triclinic La2MgO12Sr2Ti3 (P1, no. 1), carriers: electrons by HSE06 (remark: or more) -> largest principal electron effective mass (HSE06) 50 m_e
InSn2I5 (I4/mcm) by HSE06 (remark: or more) -> largest principal electron effective mass (HSE06) 50 m_e
orthorhombic B5Bi3O12 (Pnma, no. 62) by HSE06 (remark: or more) -> largest principal electron effective mass (HSE06) 50 m_e
monoclinic Br4MgNi (C2/m, no. 12), carriers: electrons by HSE06 (remark: or more, without spin-orbit coupling) -> largest principal electron effective mass (HSE06) 50 m_e